First-principles data

1. tetragonal TaTiO₄ [I4₁md, no. 109]: SCAN magnetization M 0.17 Bohr magnetons per atom
2. rhombohedral FeFrF₆ [R3̄, no. 148], cell parameters taken from FrOsF₆: SCAN+rVV10 magnetization M 0.38 Bohr magnetons per atom